First-principles data

W3MoS5Se3 (P3m1), -0.8% uniaxial strain along [11-20] | HSE06+D3(BJ) | atomic volume: 17 Å³/atom